Computed values

crystal & system & method & ΔE$_{abs}$ for ½ H$_{2}$(g) → H(abs) (exothermic negative) [eV] \\
\hline
interstitial H in the Nb(110) subsurface & 1.6 H nm⁻², minimum-energy site for 2.15 Å ≤ depth ≤ 4.3 Å & rev-vdW-DF2 & -0.42 \\